Q: What does r2SCAN+rVV10 give for the (010) surface of RbPO3 (Cmcm) (remark: a learned potential puts a cut that couldn't be used 0.12 J/m² lower; the crystal distorts in a learned potential)?
A: The electron affinity Eea calculated with a semilocal XC functional is 1.26 eV and the ionization energy (IE) calculated with a semilocal XC functional is 6.51 eV.

Q: What does r2SCAN+rVV10 give for the (10-1) surface of SrSeO3 (P21/c)?
A: The electron affinity Eea calculated with a semilocal XC functional is 1.27 eV and the ionization energy (IE) calculated with a semilocal XC functional is 6.12 eV.

Task: estimate the r2SCAN meta-GGA result for the (11-20) surface of SrBON (R3c) (remark: a learned potential puts a cut that couldn't be used 0.16 J/m² lower).
Answer: electron affinity Eea calculated with a semilocal XC functional -1.60 eV and ionization energy (IE) calculated with a semilocal XC functional 2.33 eV

Q: What does r2SCAN meta-GGA give for the (110) surface plane of Li6Ba8Mg2NF23 (#71) (remark: about 1.3 eV more on a face of like energy)?
A: The electron affinity Eea calculated with a semilocal XC functional is -0.04 eV and the ionization energy (IE) calculated with a semilocal XC functional is 2.94 eV.

Q: What does r2SCAN+rVV10 give for the (101) surface of marcasite-type NiSe2 (Pnnm) (remark: about 0.3 eV more on a face of like energy)?
A: The electron affinity Eea calculated with a semilocal XC functional is 4.68 eV and the ionization energy (IE) calculated with a semilocal XC functional is 4.83 eV.

Q: What does r2SCAN+rVV10 give for the (100) surface plane of Li2Cr2O7 (#14) (remark: about 0.4 eV less on a face of like energy)?
A: The electron affinity Eea calculated with a semilocal XC functional is 6.00 eV and the ionization energy (IE) calculated with a semilocal XC functional is 8.72 eV.

Q: What does r2SCAN+rVV10 give for the (0001) surface plane of hexagonal GeSb4Te7 (#164)?
A: The electron affinity Eea calculated with a semilocal XC functional is 4.28 eV and the ionization energy (IE) calculated with a semilocal XC functional is 4.63 eV.

Task: estimate the r2SCAN+rVV10 result for the (0001) surface plane of Y2Sc2O4(OH)2Se (#194).
Answer: electron affinity Eea calculated with a semilocal XC functional -0.42 eV and ionization energy (IE) calculated with a semilocal XC functional 1.48 eV

Q: What does r2SCAN+rVV10 give for the (11-20) surface plane of Bi6TeO12 (#148)?
A: The electron affinity Eea calculated with a semilocal XC functional is 2.28 eV and the ionization energy (IE) calculated with a semilocal XC functional is 5.11 eV.

Q: What does r2SCAN+rVV10 give for the (111) surface plane of Ba3AlO3NHF (#64) (remark: about 0.9 eV less on a face of like energy)?
A: The electron affinity Eea calculated with a semilocal XC functional is 0.39 eV and the ionization energy (IE) calculated with a semilocal XC functional is 4.31 eV.

Task: estimate the r2SCAN+rVV10 result for the (110) surface plane of MgZn3Se4 (#215).
Answer: electron affinity Eea calculated with a semilocal XC functional 3.99 eV and ionization energy (IE) calculated with a semilocal XC functional 6.12 eV

Task: estimate the r2SCAN+rVV10 result for the (10-13) surface plane of RbNaLiCuTe2 (#156) (remark: from the mean of two faces 0.3 eV apart; about 1.4 eV less on a face of like energy; a learned potential puts a cut that couldn't be used 0.06 J/m² lower).
Answer: electron affinity Eea calculated with a semilocal XC functional 2.07 eV and ionization energy (IE) calculated with a semilocal XC functional 3.57 eV

Task: estimate the r2SCAN+rVV10 result for the (001) surface of LaBiOSe2 (P4/nmm).
Answer: electron affinity Eea calculated with a semilocal XC functional 4.81 eV and ionization energy (IE) calculated with a semilocal XC functional 5.69 eV

Q: What does r2SCAN+rVV10 give for the (100) surface of ScClF2 (P4/mmm) (remark: about 0.5 eV more on a face of like energy)?
A: The electron affinity Eea calculated with a semilocal XC functional is 4.95 eV and the ionization energy (IE) calculated with a semilocal XC functional is 9.62 eV.

Task: estimate the r2SCAN+rVV10 result for the (010) surface plane of InAsSe3 (#36).
Answer: electron affinity Eea calculated with a semilocal XC functional 4.64 eV and ionization energy (IE) calculated with a semilocal XC functional 5.51 eV

Q: What does r2SCAN+rVV10 give for the (010) surface plane of Ba3H2Si2O6 (#31) (remark: the crystal distorts in a learned potential)?
A: The electron affinity Eea calculated with a semilocal XC functional is 1.51 eV and the ionization energy (IE) calculated with a semilocal XC functional is 6.96 eV.

Task: estimate the r2SCAN+rVV10 result for the (100) surface plane of Ba7SrTi8O24 (#107) (remark: about 1.1 eV more on a face of like energy).
Answer: electron affinity Eea calculated with a semilocal XC functional 3.37 eV and ionization energy (IE) calculated with a semilocal XC functional 5.61 eV

Task: estimate the r2SCAN meta-GGA result for the (010) surface plane of β-Li3TaO4.
Answer: electron affinity Eea calculated with a semilocal XC functional 1.37 eV and ionization energy (IE) calculated with a semilocal XC functional 6.57 eV

Q: What does r2SCAN+rVV10 give for the (001) surface plane of Ti12GeW2O32 (#5) (remark: about 0.5 eV more on a face of like energy; a learned potential puts a cut that couldn't be used 0.15 J/m² lower)?
A: The electron affinity Eea calculated with a semilocal XC functional is 4.66 eV and the ionization energy (IE) calculated with a semilocal XC functional is 7.43 eV.

Task: estimate the r2SCAN meta-GGA result for the (001) surface plane of Ba2WO2N2 (#14).
Answer: electron affinity Eea calculated with a semilocal XC functional 0.02 eV and ionization energy (IE) calculated with a semilocal XC functional 3.37 eV

Q: What does r2SCAN+rVV10 give for the (0001) surface of W3MoS8 (P-6m2)?
A: The electron affinity Eea calculated with a semilocal XC functional is 4.37 eV and the ionization energy (IE) calculated with a semilocal XC functional is 5.31 eV.

Task: estimate the r2SCAN meta-GGA result for the (010) surface of Sr3ONF (Imm2).
Answer: electron affinity Eea calculated with a semilocal XC functional 0.42 eV and ionization energy (IE) calculated with a semilocal XC functional 2.27 eV

Q: What does r2SCAN+rVV10 give for the (10-10) surface of SiP2O7 (P63/m) (remark: about 1.0 eV less on a face of like energy)?
A: The electron affinity Eea calculated with a semilocal XC functional is 4.89 eV and the ionization energy (IE) calculated with a semilocal XC functional is 11.86 eV.

Task: estimate the r2SCAN+rVV10 result for the (001) surface of HfGeO4 (I41/a).
Answer: electron affinity Eea calculated with a semilocal XC functional 3.07 eV and ionization energy (IE) calculated with a semilocal XC functional 8.09 eV

Q: What does r2SCAN+rVV10 give for the (001) surface plane of GaN (#129) (remark: a learned potential puts a cut that couldn't be used 0.05 J/m² lower; the crystal distorts in a learned potential)?
A: The electron affinity Eea calculated with a semilocal XC functional is 5.06 eV and the ionization energy (IE) calculated with a semilocal XC functional is 6.28 eV.
Experiment gives GaN (P63mc) an ionisation energy of 7.5 eV (p-type; sum of electron affinity and band gap). Experiment gives GaN (wurtzite, P63mc) an electron affinity of 4.1 eV (298 K).

Task: estimate the r2SCAN+rVV10 result for the (100) surface plane of BaH2S4 (#4) (remark: about 0.6 eV more on a face of like energy).
Answer: electron affinity Eea calculated with a semilocal XC functional 3.03 eV and ionization energy (IE) calculated with a semilocal XC functional 4.76 eV

Task: estimate the r2SCAN+rVV10 result for the (021) surface plane of TlGeAsO6 (#10).
Answer: electron affinity Eea calculated with a semilocal XC functional 6.93 eV and ionization energy (IE) calculated with a semilocal XC functional 8.22 eV

Task: estimate the r2SCAN+rVV10 result for the (110) surface plane of ZnBeGe2N4 (#82) (remark: from the mean of two faces 0.6 eV apart).
Answer: electron affinity Eea calculated with a semilocal XC functional 3.44 eV and ionization energy (IE) calculated with a semilocal XC functional 6.34 eV

Q: What does r2SCAN+rVV10 give for the (112) surface plane of Ac2GaN3 (#63) (remark: about 1.4 eV more on a face of like energy; the crystal distorts in a learned potential)?
A: The electron affinity Eea calculated with a semilocal XC functional is 1.49 eV and the ionization energy (IE) calculated with a semilocal XC functional is 2.99 eV.

Q: What does r2SCAN+rVV10 give for the (0001) surface plane of α-Sb2Te3?
A: The electron affinity Eea calculated with a semilocal XC functional is 4.36 eV and the ionization energy (IE) calculated with a semilocal XC functional is 4.70 eV.

Q: What does r2SCAN+rVV10 give for the (110) surface plane of zincblende FeC (remark: a learned potential puts a cut that couldn't be used 0.29 J/m² lower)?
A: The electron affinity Eea calculated with a semilocal XC functional is 5.11 eV and the ionization energy (IE) calculated with a semilocal XC functional is 5.79 eV.

Task: estimate the r2SCAN+rVV10 result for the (021) surface of α-PbO2-type GeO2 (Pbcn) (remark: about 0.6 eV less on a face of like energy).
Answer: electron affinity Eea calculated with a semilocal XC functional 5.91 eV and ionization energy (IE) calculated with a semilocal XC functional 8.80 eV